Within r2SCAN, V2Mn3Ga3 (Immm) is found to have a L* (CIELAB colour) of 78, an a* coordinate in CIELAB color space of -1, a yellowness (b*) of 0.00 and a CIELAB chroma C* of 1.
Within r2SCAN, CaIn4Ga2 (Cmmm) is found to have a L* (CIELAB colour) of 90, an a* coordinate in CIELAB color space of 0.00, a yellowness (b*) of 0.00 and a CIELAB chroma C* of 0.00.
Within r2SCAN, jacutingaite (HgPt2Se3) is found to have a L* (CIELAB colour) of 75, an a* coordinate in CIELAB color space of -1, a yellowness (b*) of 3 and a CIELAB chroma C* of 3.
Within r2SCAN, BaCu2Al3 (P6/mmm) is found to have a L* (CIELAB colour) of 85, an a* coordinate in CIELAB color space of -3, a yellowness (b*) of 8 and a CIELAB chroma C* of 9.